Computed values

formula & system & method & remark & result \\
\hline
decomposition of adsorbed Rh(hfac)(CO) to adsorbed Rh(CO) and adsorbed hexafluoroacetylacetonate on Rh(100) & hfac: hexafluoroacetylacetonate & r²SCAN+rVV10//rev-vdW-DF2 & this method puts whole depositions too far uphill & reaction energy relative to isolated adsorbed species, without coadsorbate interactions 0.34 eV \\
a-Al2O3 with 7.2 F atoms/nm² & etch step HBr(g) → Br (on 1 Al) + H (on 1 O), with the surface's O-Al and O-Al parted (HBr splitting its H-Br bond, starting over Al and O), 1.11 nm² slab model & rev-vdW-DF2//r²SCAN+rVV10 & not checked against measurements; a surface atom is also pulled from its site; one patch of a glass that a learned potential made; the surface is metastable, as it has a lower form & energy of the product state with respect to the non-interacting reactants -1.10 eV \\
reaction Hdmap* → dmap* + H* on Al-terminated Ni2Al3(10-11) & Hdmap: 1-dimethylamino-2-propanol, dmap: 1-dimethylamino-2-propoxide & rev-vdW-DF2 & not checked against measurements & reaction energy relative to isolated adsorbed species, without coadsorbate interactions -1.71 eV \\
decomposition of CHCHNH2* into CHCHNH* and H* over Ni/Si-terminated NiSi(010) (lattice constants ordered b < a < c) & - & optB88-vdW//rev-vdW-DF2 & not checked against measurements & reaction energy relative to isolated adsorbed species, without coadsorbate interactions -0.55 eV \\
the reaction HCHO* → CH2* + O* on Ru(0001) precovered with 1.3 PhEt per nm² & 1.59 nm² cell, PhEt: ethylbenzene & optB88-vdW//rev-vdW-DF2 & not checked against measurements & reaction energy relative to isolated adsorbed species, without coadsorbate interactions -1.05 eV \\
the reaction cyclo[C(CH2CH3)CH2CH2CH2CH]* → cyclo[C(CH2CH3)CH2CH2CHCH]* + H* on Al-terminated NiAl(100) & - & optB88-vdW//rev-vdW-DF2 & not checked against measurements & reaction energy relative to isolated adsorbed species, without coadsorbate interactions -0.41 eV \\
IrO3(ads) → IrO2(ads) + O(ads) on the Ir(100) surface & - & RPBE//rev-vdW-DF2 & this method puts whole depositions too far uphill & reaction energy relative to isolated adsorbed species, without coadsorbate interactions -1.07 eV \\
loss of a C atom from CHCC* to the Hf/N-terminated HfN(100) surface, leaving CHC* + C* & - & rev-vdW-DF2 & not checked against measurements & reaction energy relative to isolated adsorbed species, without coadsorbate interactions 1.14 eV \\
reaction Cu(C2H4)* → Cu* + C2H4* on Al/Cu-terminated θ-CuAl2(101) & - & RPBE//rev-vdW-DF2 & this method puts whole depositions too far uphill & reaction energy relative to isolated adsorbed species, without coadsorbate interactions 0.16 eV \\
splitting of CCHCHCC* into CHCHC* and C2* on the scandium/silicon-terminated (010) face of ScSi (c the shortest axis, b the longest) & - & optB88-vdW//rev-vdW-DF2 & not checked against measurements & reaction energy relative to isolated adsorbed species, without coadsorbate interactions -0.23 eV \\
the reaction AlH2(N(CH3)3)* → AlH(N(CH3)3)* + H* on Al/Ru-terminated RuAl(110) & - & r²SCAN+rVV10//rev-vdW-DF2 & this method puts whole depositions too far uphill; the slab's lower magnetic state isn't used & reaction energy relative to isolated adsorbed species, without coadsorbate interactions -0.07 eV \\
otherwise H-covered AlN(0001) & reaction GaCl(g) + NH2* → NH(GaHCl)* (insertion in a surface bond) at a surface Al atom, H on three top atoms in four, a neighbouring Al bears H, 1.00 nm² cell & rev-vdW-DF2//r²SCAN+rVV10 & not checked against measurements; other bonds change too; the surface rearranged as it relaxed & overall reaction energy, from the separated reactants to the product -1.34 eV \\
dissociation of adsorbed Zr(CH3O)(CH3) into adsorbed Zr(CH3) and CH3O on the Al-terminated (110) surface of D0₂₃ ZrAl3 & - & RPBE//rev-vdW-DF2 & this method puts whole depositions too far uphill & reaction energy relative to isolated adsorbed species, without coadsorbate interactions 0.36 eV \\
OH-functionalized amorphous HfO2 (6.7 groups/nm²) & reaction O-H* + AlMe2Cl → O-AlMeCl* + CH4 (first ligand exchange), lateral cell size 1.19 nm² & HSE06-D3(BJ)//r²SCAN+rVV10 & not checked against measurements; one patch of a glass that a learned potential made; other bonds change too & energy of the separated products relative to the separated reactants -3.34 eV; energy of reaction with all products still adsorbed, relative to the isolated reactants -3.61 eV; energy required to desorb the gaseous product 0.27 eV \\
CH3OH* dissociation into CH3* and OH* on Mo(321) with 2.7 preadsorbed CH2CHCH2 per nm² & lateral cell area: 1.11 nm² & r²SCAN+rVV10//rev-vdW-DF2 & not checked against measurements & reaction energy relative to isolated adsorbed species, without coadsorbate interactions -2.18 eV \\
formation of CH3* and SiH3* from SiH3CH3* on (10-11)-oriented hexagonal MoSi2 with a terminating Si layer & - & RPBE//rev-vdW-DF2 & not checked against measurements & reaction energy relative to isolated adsorbed species, without coadsorbate interactions -0.42 eV \\
Br-terminated Si(100)-(2×1), one Br per dimer atom & etch step (*Si)2(*SiBr)SiBr + Br(g) → (*Si)2SiBr2 + *SiBr• (Br• breaking the Si-Si dimer bond), A = 1.18 nm² per surface cell & rev-vdW-DF2//r²SCAN+rVV10 & not checked against measurements; the product isn't quite the equation's; without the halogen atom's spin-orbit coupling & energy change of reaction from isolated reactants to product, best site found -0.46 eV \\